DFT results

[ωB97X-D3(BJ)] reactant complex of the gas-phase ligand exchange PtH2(MeCp)(CH3) + AlH3 → PtH3(MeCp) + AlH2(CH3), total electron spin 0: entropy at 298 K and 1 bar relative to the separated reactants = -152.9 J/(mol K), Pt-Al distance (additional bond between the two reactants) = 2.76 Å, Pt-Al Mayer bond order (additional bond between the two reactants) = 0.34, H-Al distance (additional bond between the two reactants) = 2.08 Å, H-Al Mayer bond order (additional bond between the two reactants) = 0.17, total Hirshfeld charge on the first reactant's atoms = 0.35 e
[ωB97X-D3(BJ)] the product complex of the gas-phase ligand exchange W(CH3)2F4 + Al(CH3)3 → W(CH3)3F3 + Al(CH3)2F, singlet: entropy at 298 K and 1 bar relative to the separated reactants = -211.5 J/(mol K), F-Al distance (additional bond between the two reactants) = 1.81 Å, F-Al Mayer bond order (additional bond between the two reactants) = 0.58, total Hirshfeld charge on the first reactant's atoms = -0.01 e